Simulation summary

Task: estimate the DFT-PBEsol result for Ba4Zr3S10 (I4/mmm) (+3% uniaxial strain along [110], other dimensions held).
Answer: theoretical smallest direct gap 0.629 eV

Q: What does DFT-PBEsol give for TaFePd₄ (Cmmm, No. 65)?
A: The formation enthalpy is -0.31 eV/atom.